First-principles data

According to r²SCAN+rVV10, ZnBe₄Se₅ in I-4, #82 has a net magnetic moment μ of 0.00 μB per atom.
At the r2SCAN level, Sr2CoAlO6 in Fm-3m shows a net magnetic moment μ of 0.20 μB per atom.
According to r2SCAN, BaSc₂O in Pm, #6 (remark: the magnetic order is undecided) has a net magnetic moment μ of 0.00 μB per atom.
At the r2SCAN level, ZnTaReON₃ in P-4m2, #115 shows a net magnetic moment μ of 0.00 μB per atom.